DFT results

crystal, case, theory, remark, "E_a,app (from the gas-phase reactant) [eV]"
the reaction Ru(C6H6)(tmm)* → Ru(CH2C(CH)CH2)(C6H6)* + H* on Ru(0001) precovered with 7.5 NH per nm², "1.59 nm² cell, tmm: trimethylenemethane", r2SCAN+rVV10//rev-vdW-DF2, the same calculation in rev-vdW-DF2 missed its lab check on clean surfaces' barriers; the layer has a lower arrangement that the search missed; any barrier to entering the layer is left out, -0.50